formula & theory & nearest-neighbour Mo_ads–Si_surf distance [Å] & d_min(Mo_ads-Mo_surf) [Å] & nearest-neighbour C_ads–Mo_surf distance [Å] & nearest-neighbour H_ads–Mo_surf distance [Å] & nearest-neighbour N_ads–Mo_surf distance [Å] & length of the longest Mo-N bond within the adsorbed species [Å] \\
\hline
Mo(CH3NCH2)(N(CH3)2)3 adsorbed on Mo/Si-terminated tetragonal MoSi2(110) & rev-vdW-DF2 & 2.51 & 3.07 & 2.27 & 2.07 & 2.22 & 2.29 \\